DFT results

1. the gas-phase ion-pair formation e⁻ + C2N2 → NCC⁻ + N⁺ + e⁻, parent molecule: cyanogen: CCSD(T)//ωB97X-D3(BJ) (remark: not checked against measurements) thermodynamic threshold energy at 0 K 20.32 eV
2. cubic gallium arsenide, H interstitial (H(i)), charge -1, C3v symmetry, local vibrational mode: the highest of 2, mainly a stretch of Ga-H: HSE06 at r²SCAN's lattice harmonic vibrational frequency (64-site supercell, single k-point) 1455 cm^-1
3. zirconium nitride (space group Fm-3m), randomly distributed O_N substitutional defects, 2.9 defects per 100 lattice sites, i.e. 6% of the N sublattice: r²SCAN on PBEsol geometries approximate relative contribution of zirconium to the PDOS at E_F 83 %, approximate relative contribution of nitrogen to the PDOS at E_F 16 %, approximate relative contribution of oxygen to the PDOS at E_F 1 %
4. initially bare Al(100), after adsorbing 9.4 H per nm², 1.27 nm² cell: r²SCAN+rVV10 q_Al from Bader analysis before modification, averaged over surface Al that will bond to 2 added H 0.00 e, mean QTAIM (Bader) atomic charge of surface Al in the modified surface, 2 added H attached 1.02 e, mean d(Al–Al) of intact back bonds, pre-modification, surface Al receiving 2 added H 2.839 Å, mean Al–Al back-bond length after modification, intact back bonds of surface Al bonded to 2 added H 2.831 Å
5. gas-phase ion-pair formation e⁻ + WPhF5 → WPhF4⁺ + F⁻ + e⁻: r²SCAN-D4//ωB97X-D3(BJ) (remark: not checked against measurements) thermodynamic threshold energy at 0 K 8.68 eV
6. electron-induced loss of a singly charged fluorine cation from gas-phase RhOF2 leaving neutral RhOF and 2 free electrons: PBE0-D3(BJ)//ωB97X-D3(BJ) (remark: not checked against measurements) thermodynamic threshold energy at 0 K 20.74 eV
7. amorphous InGaZnO4 of low density (5.24 g/cm³), O atom (bonded to 2 In and 1 Ga; 2.79 Å from the defect) at an O vacancy (charge 0; the missing O was bonded to 2 Ga and 1 Zn; nearest metals Ga at 1.4 Å, Ga at 1.6 Å, Zn at 2.2 Å, Ga at 3.3 Å and In at 3.3 Å): LAK on r²SCAN geometries (remark: such values missed their lab check; a learned potential made the glass) ¹⁷O C_Q 4.89 MHz
8. amorphous InGaZnO_x (In/Ga/Zn molar ratio 1/1/4), O vacancy (charge +1; the missing O was bonded to 1 In, 1 Ga and 2 Zn; nearest metals Ga at 1.8 Å, Zn at 2.0 Å, In at 2.5 Å, Zn at 2.6 Å and Ga at 3.2 Å): LAK on r²SCAN geometries (remark: not checked against measurements; a learned potential made the glass; this form is never the stable one in HSE06) second-moment width √M_2 of the full In, Ga and H ESR hyperfine envelope 61.8 mT, standard deviation of the full EPR spectrum due to In, Ga and H hyperfine splittings excluding the largest-contributing nucleus 5.1 mT, participation ratio P of the spin distribution (~160-atom cell, whole cell = 1) 0.054
9. gas-phase reaction CO2 → CO + O: optB88-vdW//PBE0-D3(BJ) (remark: not checked against measurements) ΔH_298K of reaction 577.4 kJ mol⁻¹
10. XeF2 on a chlorinated rutile TiO2(110) slab with 2.6 terminal and 2.6 bridging Cl per square nanometre, molecular adsorption, coverage 0.87 nm⁻²: HSE06-D3//r²SCAN+rVV10 (remark: not checked against measurements; depends on the slab's thickness; at best metastable, as a reacted form is lower in r2SCAN+rVV10) E_slab+ads − E_slab − E_ads,free -1.10 eV
11. the gas-phase dissociation HfF3Cl → HfF2Cl + F: PBE0-D3(BJ)//ωB97X-D3(BJ) (remark: not checked against measurements) bond dissociation energy at 0 K 6.75 eV
12. asymmetric 51.7° grain boundary (6 -8 5)/(2 0 -1) (Σ25) in fcc Cu: PBEsol + Landauer transport (remark: the same calculation in r2SCAN missed its lab check; may not be converged) specific resistance 0.189 fΩ m², R̄ (incident from (6 -8 5) grain) 16.2 %, R̄ (incident from (2 0 -1) grain) 19.2 %, specific Landauer conductance (per unit area) 0.9372 ×10¹⁵ S/m²
13. gaseous Rh(MeCp)2, name: bis(methylcyclopentadienyl)rhodium: binary-encounter-Bethe (BEB) theory on Hartree-Fock orbitals with an ωB97M-V threshold (remark: not checked against measurements; Hartree-Fock's electronic state may differ from DFT's) Maxwellian EII rate coefficient at kT_e = 2 eV 2.7e-15 m³/s, Maxwellian EII rate coefficient at kT_e = 3 eV 1.2e-14 m³/s, Maxwellian EII rate coefficient at kT_e = 5 eV 5.6e-14 m³/s, Maxwellian EII rate coefficient at kT_e = 10 eV 2.4e-13 m³/s
14. La/Nb co-substituted Pca2₁ HfO2 (La on 6.25% of cation sites, Nb on 6.25% of cation sites), (001) film, biaxial strain ε = 0%, one quasi-random cation arrangement in a Hf28La2Nb2O64 cell: r²SCAN+rVV10 O effective coordination number 3.3, mean bond length around O 2.131 Å
15. isolated neutral Se–Lu diatomic system, lowest-energy state found, μ > 0 for Lu(δ+) polarity: scalar-relativistic r²SCAN dipole moment at a separation of 0.8 Å 2.44 D, dipole moment at a separation of 0.9 Å -0.32 D, dipole moment at a separation of 1 Å 0.26 D, dipole moment at a separation of 1.1 Å 0.59 D, dipole moment at a separation of 1.2 Å -1.40 D, dipole moment at a separation of 1.3 Å -1.50 D
16. MoF* + * → Mo* + F* on Si-terminated Mo5Si3(110), with * a surface site: harmonic transition-state theory on optB88-vdW//rev-vdW-DF2 (remark: the same calculation in rev-vdW-DF2 missed its lab check on barriers) log10 of the forward rate constant in s⁻¹ at 200 °C -2.6, log10 of the forward rate constant in s⁻¹ at 300 °C 0.0, log10 of the forward rate constant in s⁻¹ at 400 °C 1.8, log10 k_b (s⁻¹ per site, unit coverages) at 300 °C 7.7
17. the aqueous cleavage of the Si-N bond of Si(OH)2F-NHSiH3 (a cluster model of silicon nitride) by water, 3 further explicit waters, in pure water, associative path: DLPNO-CCSD(T)/CBS//B3LYP-D4 plus ωB97M-V/SMD solvation (remark: this method missed its lab check; in ωB97M-V/SMD it lies below a neighboring minimum, so is no barrier from that side) Gibbs free energy of the second transition state (H transfer) relative to the separated reactants at 25 °C 53.6 kJ mol⁻¹
18. polar Pca2₁ phase of HfO2 with 3.12 cat.% Mg and compensating vacancies on 1.56% of O sites, (111) thin film, -2% epitaxial strain, one Hf31MgO63 SQS supercell, lowest unconstrained path found for ferroelectric switching of 32 f.u.: r²SCAN+rVV10 transition-state cell volume normalized per cation site 32.66 Å³, calculated bandgap energy (at the transition state) 4.30 eV
19. the reaction BH3* → BH2* + H* on Mo(110) precovered with 8.9 Cl per nm², 1.12 nm² cell: r²SCAN+rVV10//rev-vdW-DF2 (remark: the same calculation in rev-vdW-DF2 missed its lab check on clean surfaces' barriers; the layer rearranges into a higher form than its reference, and a lower one may exist) activation energy (E_a) relative to the adsorbed reactant state 0.37 eV, reverse activation energy relative to the separately adsorbed products 0.67 eV
20. ruthenium aluminide (space group Pm-3m), self-supporting film (orientation (111), thickness 3.01 nm), 35-atomic-layer slab, Al termination on both surfaces, 300 K, current ∥ [10-1], atomic-sphere projection: r²SCAN fraction of the ballistic conductance carried by layer 25 from the top (Al) 0.2 %, fraction of the ballistic conductance carried by layer 26 from the top (Ru) 6.1 %, fraction of the ballistic conductance carried by layer 27 from the top (Al) 0.2 %, fraction of the ballistic conductance carried by layer 28 from the top (Ru) 5.6 %, fraction of the ballistic conductance carried by layer 29 from the top (Al) 0.1 %, fraction of the ballistic conductance carried by layer 30 from the top (Ru) 5.1 %
21. amorphous GeO2 network, reaction Ge-O + H2 → Ge-H + H-O of one molecule with one Ge-O bond, attack on Ge bonded to 4 O, cleaving one typical 1.75 Å bond to O that bridges 2 Ge at 132°: transition-state theory on r²SCAN+rVV10 (remark: not checked against measurements; a learned potential made the glass; may be several orders of magnitude too high; reducing the cations instead may be far more favourable; no tunnelling or back reaction) log10 of the rate constant in s⁻¹ from the pre-reaction complex at 25 °C -24.0, log10 per-bond rate (s⁻¹, equilibrated with 1 bar of gas, 25 °C) -26.7
22. reaction Rh(cod)Cp(g) → Rh(s) + 35/4 C(s) + 17/4 CH4(g), cod: 1,5-cyclooctadiene: rev-vdW-DF2 (remark: this method missed its lab check, putting depositions too far uphill) ΔE_elec of reaction -5.31 eV, thermodynamic driving force as ΔG of reaction at 200 °C, each gas at 1 bar -7.59 eV, thermodynamic driving force as ΔG of reaction at 300 °C, each gas at 1 bar -8.02 eV, thermodynamic driving force as ΔG of reaction at 400 °C, each gas at 1 bar -8.43 eV
23. gaseous NbF5(PH3), name: pentafluoro(phosphine)niobium: B2GP-PLYP-D3(BJ)//ωB97X-D3(BJ) (remark: not checked against measurements) vertical ionization energy 11.75 eV, vertical first electron affinity 0.71 eV, AEA 1.58 eV, anion vertical detachment energy 2.20 eV
24. one Pt atom on free-standing monolayer 1H-TaS2 with O in place of one S of the upper face: rev-vdW-DF2 (remark: the same calculation in r2SCAN+rVV10 missed its lab check) −ΔE_ads at the most stable site, relative to the free atom 4.63 eV, penetration transition-state energy vs. free atom -2.13 eV, formation energy at the most stable site, referenced to bulk Pt 1.28 eV, energy relative to bulk Pt at the transition state for passing through 3.77 eV, energy at the most stable site relative to an adatom on the pristine sheet -0.59 eV, ΔE_TS for passing through the sheet (ref. adatom on pristine sheet) 1.91 eV
25. OH-covered amorphous SiO2 (4.1 nm⁻²), etch step (*O)2SiF2 + HF(g) + H2O(g) → (*O)SiF3 + *OH + H2O(g) (HF breaking the Si-O back bond, with H2O as the proton's relay), bonded neighbors of one Si in the initial state: F (1.58 Å), F (1.58 Å), O (1.59 Å), O (1.61 Å), lateral cell area 1.45 nm²: HSE06-D3(BJ)//r²SCAN+rVV10 (remark: not checked against measurements; a better way to the gas may need less; one patch of a glass that a learned potential made; one site of one small amorphous model; the reference surface relaxed to a lower form; the surface is metastable, as it has a lower form) desorption energy of the gaseous reaction product 0.70 eV
26. gas-phase reaction Al(C2H5)2I → AlH(C2H5)I + C2H4: ωB97M-V//PBE0-D3(BJ) (remark: this method missed its lab check) ΔH_298K of reaction 126.6 kJ mol⁻¹
27. a-GaZnO (Ga:Zn = 2:1), O vacancy (charge +1; the missing O was bonded to 2 Ga and 1 Zn; nearest metals Zn at 1.9 Å, Ga at 1.9 Å, Ga at 2.5 Å, Ga at 3.1 Å and Ga at 3.2 Å): HSE06 on r²SCAN geometries (remark: not checked against measurements; a learned potential made the glass; this form is never the stable one in HSE06) second-moment width √M_2 of the full In, Ga and H ESR hyperfine envelope 73.2 mT, standard deviation of the full EPR spectrum due to In, Ga and H hyperfine splittings excluding the largest-contributing nucleus 3.3 mT, participation ratio P of the spin distribution (~170-atom cell, whole cell = 1) 0.035
28. a-InZnO (In:Zn = 1:2), Zn atom (bonded to 5 O; 3.01 Å from the defect) at an O vacancy (charge +2; the missing O was bonded to 4 In; nearest metals In at 2.1 Å, In at 2.2 Å, In at 2.4 Å, In at 2.8 Å and Zn at 3.0 Å): r²SCAN (remark: such values missed their lab check; a learned potential made the glass; includes a lasting rearrangement of the glass; the sign means little, as η is near 1) ⁶⁷Zn quadrupole coupling constant (C_Q) 23.1 MHz, asymmetry η_Q of the quadrupole coupling tensor 0.99
29. monoclinic hafnia (space group P2_1/c), La substitutional on Hf (La(Hf)), net spin moment: 2 μB for charge +1, 1 μB for charge 0: DD-r²SCAN (remark: the same atoms are lower as another defect; the host also self-traps holes; such values missed their lab check) vertical optical transition energy for hole ionization at q = +1 2.25 eV
30. a Ga dangling bond (backed by three N) near the interface of SiO2 on GaN(1-100), 0.7 Å into the GaN from interface 2: HISS (remark: one site in one model; shallow levels aren't counted) stable charge state q at E_F = E_V (GaN) 1 e, most stable defect charge when the Fermi energy is at the bottom of the GaN conduction band 0.00 e
31. gaseous Mn(OAc)2, name: bis(acetato)manganese: PBE0-D3(BJ)//ωB97X-D3(BJ) (remark: not checked against measurements; a ground state's spin is unsure) AEA 0.33 eV, anion vertical detachment energy 1.49 eV
32. intermetallic LiCaSn (space group P-6m2), r2SCAN-optimized geometry: HSE06 mean Fermi velocity v_F 5.17 ×10⁵ m/s